First-principles data

We ran r2SCAN meta-GGA on ZrAg2 (10-11) (P6/mmm, hexagonal) and found that its work function is 4.0 eV.

When Fe2Al2Sb2O9 (Pbam) is calculated with r²SCAN+U, the mean atomic volume is 12 A^3/atom.

When Sc5GeTe4 (110) (I4/m, tetragonal) is calculated with r2SCAN meta-GGA, the work function is 3.3 eV.

When Ba6Sn2NBr (R-3, rhombohedral) is calculated with G0W0 from r²SCAN, the onset energy of fast electron-initiated impact ionization (G0W0) is 2.1 eV, the computed Eg (G0W0, as used in the ionization rates) is 0.89 eV, the onset energy of fast impact ionization for holes (G0W0) is 5.7 eV and the G0W0 electron lifetime at 15 eV above the CBM is 0.33 fs.